Computed values

a-SiO<sub>2</sub> surface at a coverage of 4.1 F atoms per nm², band of the Si-F stretch of F bonded to Si (4 modes per cell), computational cell 1.5 nm² in area by DFT (PBEsol) (remark: not checked against measurements; one small patch, and a learned potential made the glass; rough, from few k-points) → infrared intensity (per cell, summed over both in-plane directions) 530 km/mol